Simulation summary

1T-SnSe2, Br dopant on a Se site (BrSe), 1 out of 18 | PET-MAD-S 1.6+D3(BJ) (machine-learned potential) | ΔE_sub: -0.92 eV